Calculated properties

Calculations on the (131) surface of beta-FeP4 (C2/c) (ending in P over P and Fe) with r2SCAN meta-GGA yield a calculated surface electronic gap of 0.00 eV.
With r2SCAN+rVV10, we obtain for GeAsSe(001) surface (#52) (2 Se termination above 2 As) a calculated surface electronic gap of 1.81 eV.
With r2SCAN meta-GGA, we obtain for La2AgBiS5(101) surface (#62) (2 S termination above S) a calculated surface electronic gap of 1.36 eV.
With r2SCAN meta-GGA, we obtain for a (11-20) slab of ZnSe (zinc selenide) (#160) (ZnSe termination above ZnSe) a calculated surface electronic gap of 1.88 eV.
Calculations on a (001) slab of LaAlO3 (lanthanum aluminate) (#74) (half a layer of O termination above O) with r2SCAN meta-GGA yield a calculated surface electronic gap of 3.95 eV.
Calculations on La3AlTiS7(10-10) surface (#173) (S termination above S and La) with r2SCAN meta-GGA yield a calculated surface electronic gap of 0.22 eV.
Calculations on the (001) surface of SrMgO2 (Pnma) (ending in O over SrMg) with r2SCAN meta-GGA yield a calculated surface electronic gap of 3.39 eV.
With r2SCAN+rVV10, we obtain for BaBi2O4(201) surface (#12) (Bi termination above O) a calculated surface electronic gap of 3.05 eV.
With r2SCAN meta-GGA, we obtain for the (102) surface of HfZrO4 (P21) (ending in ZrO over HfO) a calculated surface electronic gap of 4.11 eV.
With r2SCAN meta-GGA, we obtain for a (001) slab of K2SbF5 (potassium pentafluoroantimonate(III)) (#63) (2 F termination above K2SbF) a calculated surface electronic gap of 4.97 eV.
With r2SCAN meta-GGA, we obtain for CuTaO3(001) surface (#12) (half a layer of Cu termination above O) a calculated surface electronic gap of 1.79 eV.
Calculations on CuNb13O33(100) surface (#12) (half a layer of O termination above Nb, O, half a layer of O, NbO, O, half a layer of O and NbO2) with r2SCAN meta-GGA yield a calculated surface electronic gap of 1.04 eV.
With r2SCAN meta-GGA, we obtain for Y4TiO4Se4(20-1) surface (#12) (Se termination above Y) a calculated surface electronic gap of 0.24 eV.
Calculations on SrSe2F10(100) surface (#15) (F termination above F and Se) with r2SCAN+rVV10 yield a calculated surface electronic gap of 5.24 eV.
With r2SCAN meta-GGA, we obtain for the (100) surface of K2Nb3O5Cl7 (C2/c) (ending in K over 3 Cl) a calculated surface electronic gap of 2.83 eV.
With r2SCAN meta-GGA, we obtain for the (001) surface of Lu6Ge4O17 (P2/c) (ending in Lu over O and O) a calculated surface electronic gap of 3.32 eV.